Computed values

crystal	space group	system	expt.	method	result
Ir₄S₃OCl₄	P3m1	-	-	rVV10	cell length a 6.881 angstrom; cell parameter along the c axis 5.576 angstrom; volumetric mass density 7.428 g/cm³; ⟨dNN⟩ 2.315 angstrom
Bi2SeTe2	C2/m	-	Bi2SeTe2 (kawazulite, R-3m): density 8.08 g/cm³ (calculated from X-ray cell)	r²SCAN+D3(BJ)	cell length a 7.452 angstrom; unit-cell parameter b 4.301 angstrom; cell parameter along the c axis 10.59 angstrom; volumetric mass density 7.571 g/cm³; ⟨dNN⟩ 3.050 angstrom; avg. distance from Bi to its 6 NNs 3.068 angstrom
CaPdAg₄	F4̄3m	under biaxial strain of -0.5% in the (111) plane	-	r2SCAN	cell length a 7.710 angstrom; volumetric mass density 8.375 g/cm³; ⟨dNN⟩ 2.871 angstrom; distance from calcium to the closest atom in its first coordination shell 3.187 angstrom; longest Ca bond length in the first coordination shell 3.360 angstrom; out-of-plane strain ε⊥ for the (111) orientation 0.465 %
Sn₃MgO₄	Amm2	-	-	r²SCAN+rVV10	cell length a 3.831 angstrom; unit-cell parameter b 7.485 angstrom; cell parameter along the c axis 9.531 angstrom; volumetric mass density 5.400 g/cm³; ⟨dNN⟩ 2.090 angstrom; distance from tin to the closest atom in its first coordination shell 2.183 angstrom